Simulation summary

| crystal | symmetry | case | method | remark | electron effective mass [electron masses] | measured |
|---|---|---|---|---|---|---|
| triclinic Li2BeSiTe4 | P1 | - | DFT (r2SCAN) | - | 0.54 | - |
| monoclinic H3PS4 | Cm | - | TASK | doubtful | 2.44 | - |
| monoclinic hafnium dioxide | P21/c | strained +3% in shear between [010] and [001] | DFT (PBEsol) | - | 1.27 | - |
| tetragonal Y3Ta2N5O2 | I4/mmm | - | DFT (r2SCAN) | - | 0.17 | - |
| trigonal Mg3Cd3S4Se2 | P3m1 | - | hybrid DFT (HSE06) | - | 0.21 | - |
| trigonal silver aluminum disulfide | P3m1 | strained +4.5% in shear between [1-100] and [0001] | DFT (r2SCAN) | - | 0.22 | - |
| orthorhombic La2YBiO4Te2 | Amm2 | uniaxial strain ∥ [010]: -2% | DFT (r2SCAN) | - | 1.00 | - |
| ScAgSe2 | P-3m1 | +2.25% biaxial strain in the (10-10) plane | hybrid DFT (HSE06) | - | 0.52 | - |
| tetragonal SrLa2Se2F4 | I4/mmm | - | OFR2 | - | 0.54 | - |
| tetragonal CsKCuBrCl6 | P42/mmc | - | DFT (PBEsol) | - | 0.23 | - |
| monoclinic BaTa2Se2S4 | Cm | at a pressure of 1 GPa | MS-B86bl | - | 1.04 | - |
| monoclinic Pb2Ti4O9F2 | C2/m | ε_biax = +2% in the (010) plane | DFT (r2SCAN) | - | 1.60 | - |
| hexagonal silicon(IV) oxide | P6222 | uniaxial strain ∥ [0001]: -0.8% | DFT (PBEsol) | - | 0.53 | SiO2 (amorphous): electron mass = 0.5 m_e (film, tunnelling effective mass, thermally grown thin oxide, Fowler-Nordheim tunnelling) |
| monoclinic C10H8BrSb3O2 | P21/m | - | r²SCAN+D3(BJ) | doubtful | 2.13 | - |
| hexagonal W2MoSe6 | P-6m2 | ε_biax = -0.75% in the (0001) plane | SCAN | - | 0.53 | - |
| r-boron nitride | R3m | strained +4.5% in shear between [1-100] and [11-20] | r²SCAN+rVV10 | - | 0.48 | - |